{"compound": "zincblende boron nitride", "system": "O–H defect pair (O_N–Hᵢ), charge +1, spin 1/2, about C3v symmetry, nucleus: B with 4 N at 1.55 to 1.59 Å, 2.68 Å from the atom with the most spin, mean of 6 alike", "method": "r²SCAN on HSE06 geometries", "remark": "this charge is never the stable one; in a test radical the isotropic part was over 25% off the all-electron value", "¹¹B Fermi contact term A_iso [MHz]": 2.95, "A_dip(¹¹B) (A∥ = A_iso + 2A_dip) [MHz]": 1.08}